First-principles data

NbTiSi2 in Cmmm / GGA-PBE / arithmetic mean of the Voigt and Reuss shear moduli: 66.44 GPa / E_Hill: 173.1 GPa
Fe₆CoPt in P4/mmm, +1.6% isotropic strain within the (100) plane / GGA-PBEsol / atomic volume: 12.0 A^3/atom
Cr3Si-type V₃Pt, uniaxial [001] strain of +2% / GGA-PBE / crystallographic density Dx: 10.27 g/cm3 / nearest-neighbor distance averaged over all atoms: 2.472 Å / d_min(V–first shell): 2.376 Å / longest V–X distance (X = first-shell neighbor): 2.988 Å / average strain perpendicular to the loading direction: -0.457 %
Li₂CdSiS₄ in I-4 / r²SCAN / atomic volume: 20.8 A^3/atom
FeCoNi₂ in F-43m, under an applied pressure of 6 GPa / GGA-PBE / total magnetic moment per atom: 1.38 μB/atom
Cd₅Se₂Te₃ in C2/m / GGA-PBEsol / calculated VBM–CBM gap: 0.00 eV; vs expt.: CdSe0.4Te0.6 (alloy): band gap 1.32 eV (minimum of gap versus composition)
AgGaSi in F-43m / GGA-PBE / calculated VBM–CBM gap: 0.00 eV
Cd2Zn4S3Te3 in Cm / GGA-PBE / electron effective mass m*: 0.10 m_e
InAlN2 in R-3m / PET-MAD-S 1.6+D3(BJ) (machine-learned potential) / lowest zone-center optical phonon frequency (negative if imaginary): 199.8 cm^-1
HfTiO₄ in P2₁/m, under an applied pressure of 3 GPa / PET-MAD-S 1.6+D3(BJ) (machine-learned potential) / atomic volume: 10.5 A^3/atom
CsCl-type LaHg / r²SCAN / crystallographic density Dx: 9.501 g/cm3 / nearest-neighbor distance averaged over all atoms: 3.378 Å / a: 3.900 Å / average distance from the Hg site to its 8 nearest neighbors: 3.378 Å; vs expt.: a = 3.845 Å (CsCl type, 298 K)
K₂Li₈NbVO₁₀ in P1 / HSE06 / calculated VBM–CBM gap: 3.80 eV